Compound & Case & Theory & Remark & Result \\
\hline
reaction IrCp(CO)2* → IrCp(CO)* + CO* on Ir(100) & - & harmonic transition-state theory on rev-vdW-DF2 & this method missed its lab check on barriers; it probably has a faster way to split; no saddle, as the path falls straight to the products & log10 of the fraction of gas-phase collisions with the surface that lead to reaction at 300 °C 0.0 \\
HCOOH* dissociation to COOH* + H* on C$_2$H$_5$/Ru(0001) with 4.9 C$_2$H$_5$ species/nm² & slab area 1.02 × 10⁻¹⁴ cm² per cell & harmonic transition-state theory on optB88-vdW//rev-vdW-DF2 & the same calculation in rev-vdW-DF2 missed its lab check on clean surfaces' barriers; the layer has a lower arrangement that the search missed; the search may have missed a lower arrangement of the layer; the barrier may be far too high, as the top wasn't joined to the reactant; any barrier to entering the layer is left out; no saddle, as the path falls straight to the products & decadic logarithm of the reactive sticking coefficient at 300 °C in the absence of blocking by the layer -0.5 \\
CH$_3$CH(CH$_3$)OH* dissociation to CH$_3$CH(CH$_3$)O* + H* on CH$_2$CHCHCH$_2$/Mo(110) with 1.8 CH$_2$CHCHCH$_2$ species/nm² & slab area 1.12 × 10⁻¹⁴ cm² per cell & harmonic transition-state theory on optB88-vdW//rev-vdW-DF2 & the same calculation in rev-vdW-DF2 missed its lab check on clean surfaces' barriers; the layer has a lower arrangement that the search missed; any barrier to entering the layer is left out; may be too fast, as any rise to the separated fragments isn't counted & decadic logarithm of the reactive sticking coefficient at 300 °C in the absence of blocking by the layer 0.0 \\
NiCl$_2$* → NiCl* + Cl* on Si-terminated NiSi$_2$(111) with 8.7 Cl nm⁻² preadsorbed & slab area 1.15 × 10⁻¹⁴ cm² per cell & harmonic transition-state theory on r2SCAN+rVV10//rev-vdW-DF2 & the same calculation in rev-vdW-DF2 missed its lab check on clean surfaces' barriers; the saddle has no imaginary mode on a rigid slab; the surface itself rearranges; any barrier to entering the layer is left out & decadic logarithm of the reactive sticking coefficient at 300 °C in the absence of blocking by the layer -7.6 \\
the reaction Nb(CH3)3Cl2* → Nb(CH3)2Cl2* + CH3* on Si-terminated NbSi2(10-12) precovered with 13.7 Si per nm² & 1.53 nm² cell & harmonic transition-state theory on r2SCAN+rVV10//rev-vdW-DF2 & the same calculation in rev-vdW-DF2 missed its lab check on clean surfaces' barriers; the layer has a lower arrangement that the search missed; the barrier may be too high, as the path starts above the reactants' lowest state; may be too fast, as any rise to the separated fragments isn't counted & log10 of the fraction of gas-phase collisions with the surface that lead to reaction at 300 °C -6.0 \\
reaction Rh(EtCp)(chd)* → Rh(cyclo[C(CHCH3)CHCHCHCH])(chd)* + H* on Rh(111) precovered with 7.6 O per nm² & 1.57 nm² cell, chd: 1,3-cyclohexadiene & harmonic transition-state theory on rev-vdW-DF2 & this method missed its lab check on clean surfaces' barriers; the layer has a lower arrangement that the search missed; the barrier may be too high, as the path starts above the reactants' lowest state; counts from the reactant's rearranged layer; the top may be too high, as its layer is in a higher form than the reactant's; the search may have missed a lower arrangement of the layer; any barrier to entering the layer is left out; may be too fast, as any rise to the separated fragments isn't counted & decadic logarithm of the reactive sticking coefficient at 300 °C in the absence of blocking by the layer -0.2 \\
Al(CH$_3$)$_3$* → Al(CH$_3$)$_2$* + CH$_3$* step on Al-terminated Al$_3$Ta(110) already holding 8.6 CH$_3$O* per nm² & slab area 1.4 × 10⁻¹⁴ cm² per cell & harmonic transition-state theory on r2SCAN+rVV10//rev-vdW-DF2 & the same calculation in rev-vdW-DF2 missed its lab check on clean surfaces' barriers; the layer has a lower arrangement that the search missed; the saddle has no imaginary mode on a rigid slab; the surface itself rearranges; the layer rearranges into a higher form than its reference, and a lower one may exist; getting through the layer probably has a higher barrier & decadic logarithm of the reactive sticking coefficient at 300 °C in the absence of blocking by the layer -23.9 \\
reaction Sc(MeCp)3* → Sc(MeCp)2* + (MeCp)* on Al/Sc-terminated Al3Sc(111) precovered with 6.9 H per nm² & slab area 2.03 × 10⁻¹⁴ cm² per cell & harmonic transition-state theory on r2SCAN+rVV10//rev-vdW-DF2 & the same calculation in rev-vdW-DF2 missed its lab check on clean surfaces' barriers; the barrier may be too high, as the path starts above the reactants' lowest state; the surface itself rearranges; the search may have missed a lower arrangement of the layer; any barrier to entering the layer is left out; no saddle was found on the path; may be too fast, as any rise to the separated fragments isn't counted & decadic logarithm of the reactive sticking coefficient at 300 °C in the absence of blocking by the layer -1.4 \\